DFT results

compound; symmetry; case; method; remark; surface energy [J/m2]
AgPdZr; #107; (110) face, 12.3 Å film; LDA; doubtful: it includes the strain energy of another functional's geometry; 1.6
BiInTe2; #160; (11-20) face, 13.1 Å film; LDA; doubtful: it includes the strain energy of another functional's geometry; 0.4
MnCaSb2; #129; (100) face, 10.7 Å film; PBEsol; not the ground state; 0.8
Sb4SeTe5; #44; (100) face, 8.7 Å film; PBEsol; doubtful: the cells may differ in a second way, such as a distortion that only some of them made, so their differences needn't come from the stated change; 0.2